Computed values

- hydroxylated ZrO2(-111) in the monoclinic phase, with 4.5 bridging OH/nm², reaction MoCl5 → MoCl4* + Cl* at a full inhibitor layer of trimethoxy(propyl)silane (bound by Si(nPr)(OMe)3 + H* → SiC5H13O2* + CH4O; 2.3 per nm²), cell footprint 1.33 nm²: rev-vdW-DF2//r2SCAN+rVV10 (remark: not checked against measurements; a higher saddle may lie on the way; from a constrained structure, not a true saddle) transition-state energy referenced to the reactants at infinite separation 2.53 eV, barrier height measured from the adsorbed state 2.93 eV, inhibitor-induced shift in transition-state energy (inhibited minus uninhibited surface, each at its best site) 5.01 eV
- corundum (Al2O3), O-site N paired with Al-site C, charge +1, spin 1/2, about C1 symmetry, nucleus: Al with 5 O at 1.76 to 2.06 Å and 1 N at 2.13 Å, 2.13 Å from the atom with the most spin: DFT-HSE06 (remark: this charge is never the stable one) ²⁷Al CQ -6.44 MHz, asymmetry parameter of the electric-field-gradient (EFG) tensor 0.71, spin density integrated over the atom's Voronoi cell -0.004 electrons, site-projected net spin of s character (PAW sphere) -0.001 electrons, l = 1 component of the spin population in the atom's PAW sphere -0.002 electrons, integrated d spin density inside the atomic PAW sphere -0.001 electrons
- clean Mo(110) surface, bis(acetylacetonato)dioxomolybdenum adsorbed on a full inhibitor layer of butanethiol (bound by BuSH → C4H9S* + ½ H2; 5.9 per nm²), A = 1.54 nm², P = 10 Pa: transition-state theory on optB88-vdW//r2SCAN+rVV10 (remark: not checked against measurements; with estimated vibrations) log10 of the fractional coverage of physisorbed or chemisorbed intact molecules in equilibrium with the gas at 250 °C, not counting reactions -6.5
- rutile TiO2 with 2 Al_Ti and 1 V_O per 8-f.u. cell, lowest arrangement found, (100) film at 0% biaxial strain, space group Cm, the ideal rutile cell's axes: PBEsol on r2SCAN+rVV10 geometries (remark: not checked against measurements) avg. Al Born effective charge (BEC, aa component) 3.45 e, bb component of the Born effective charge tensor averaged over Al sites 3.45 e, ⟨Z*cc⟩ of Al 3.51 e, avg. Ti Born effective charge (BEC, aa component) 5.19 e, bb component of the Born effective charge tensor averaged over Ti sites 5.19 e, ⟨Z*cc⟩ of Ti 6.38 e
- gaseous Ru(NMe2)⁺, quintet, cation of: (dimethylamido)ruthenium: PBE0-D3(BJ)//ωB97X-D3(BJ) (remark: the singlet is spin-contaminated, so the true gap may differ much; a ground state's spin is unsure) ΔE(quintet → singlet) excluding zero-point energy 0.26 eV
- monoclinic HfO2 in P21/c, monoclinic, N interstitial, charge 0, spin 1/2, about C1 symmetry, nucleus: N with 1 O at 1.39 Å and 3 Hf at 2.19 to 2.77 Å, part of the defect and with the most spin: DFT-HSE06 smallest-magnitude principal value of the ¹⁴N hyperfine tensor -11.6 MHz, ¹⁴N A-tensor eigenvalue of intermediate magnitude -14.4 MHz, largest-magnitude principal value of the ¹⁴N hyperfine tensor 102 MHz, core-polarization contribution to the ¹⁴N isotropic hyperfine coupling constant -38.2 MHz
- H abstraction from CH3OH* to give CH3O* and H* on Ru(0001) bearing 1.3 PhEt per nm², 1.59 nm² cell, PhEt: ethylbenzene: r2SCAN+rVV10//rev-vdW-DF2 (remark: not checked against measurements) reaction energy with each species adsorbed separately -0.69 eV
- h-BN monolayer, free-standing, with a 21.8° tilt grain boundary of 5- and 7-membered rings with like-atom B-B bonds, and one Bi atom: HSE06+rVV10 on r2SCAN+rVV10 geometries (remark: not checked against measurements; assumes that the spin changes freely) penetration barrier from above, relative to the landing site 7.83 eV, crossing barrier from the lower face to the upper face, with the landed adatom as initial state 7.83 eV